compound	case	functional	average Si–Cl bond length [Å]	average Si–O bond length [Å]	average Si–N bond length [Å]	shortest intermolecular d(Cl···Si) [Å]	shortest intermolecular d(Si···H) [Å]	shortest intermolecular d(Cl···H) [Å]
solid C2H8ClNOSi (SMILES C[N+]1(C)O[SiH2-]1Cl)	molecular solid crystallizing in P1̄, primitive cell containing 2 formula units	rev-vdW-DF2	2.139	1.697	2.025	3.71	3.13	2.77